Si(100)-(2×1), with one Cl on each dimer atom, etch step (*Si)2SiCl2 + HF(g) → (*Si)SiCl2F + *SiH (HF breaking the Si-Si back bond; once the site has reacted with 1 Cl2), 1.18 nm² cell by r2SCAN+rVV10 (remark: includes the strain of a crowded layer; its k-points omit Γ, so the gap may be too wide) => vacuum-referenced highest occupied eigenvalue of the slab prior to the step -6.17 eV, E_LUMO (slab, before reaction, vs. vacuum) -4.55 eV
amorphous SiO2 with 4.1 OH per nm², reaction O-H* + SiH2I2 → O-SiHI2* + H2 (first ligand exchange), 1.45 nm² cell by r2SCAN+rVV10 (remark: one patch of a glass that a learned potential made) => vacuum-aligned highest occupied eigenvalue of the slab in the final state without any gas-phase product -7.10 eV, slab ε_LUMO referenced to the vacuum level (after the step, any evolved gas removed) -2.19 eV, outward dipole moment change Δμ per cell after the reaction step, relative to the surface before it, excluding any gas-phase product 0.03 e Å